Simulation summary

formula & case & functional & remark & thermochemical threshold at 0 K [eV] \\
\hline
gas-phase ion-pair dissociation e⁻ + (CF$_{3}$)$_{2}$CHOH → CF$_{3}$CH(O)CF$_{3}$⁺ (rearranged) + H⁻ + e⁻ & parent molecule: hexafluoroisopropanol & CCSD(T)//ωB97X-D3(BJ) & not checked against measurements & 12.12 \\